Computed values

carbon diffusion along the Σ5 (210)[001] symmetric tilt grain boundary in fcc gold by r2SCAN meta-GGA (remark: this method missed its lab check) → energy of substitutional C relative to the lowest-energy C configuration there 0.03 eV, energy penalty for interstitial occupancy by C relative to its most stable state there 0.00 eV
C diffusion along the coincidence interface of Ru(0001) with β-Si3N4(0001), matched at 25:3 surface cells, rotated by 30°, Si3N4 strained by 2.6% and 2.6% by RPBE (remark: the same calculation in r2SCAN missed its lab check; an idealized interface) → energy of substitutional C relative to the lowest-energy C configuration there 1.35 eV, energy penalty for interstitial occupancy by C relative to its most stable state there 0.00 eV
C diffusion along the coincidence interface of Rh(111) with N-terminated WC-type TaN(0001), matched at 16:13 surface cells, rotated by 13.9°, TaN strained by 1.5% and 1.5% by DFT (PBEsol) (remark: the same calculation in r2SCAN missed its lab check; an idealized interface) → energy of substitutional C relative to the lowest-energy C configuration there 0.08 eV, energy penalty for interstitial occupancy by C relative to its most stable state there 0.00 eV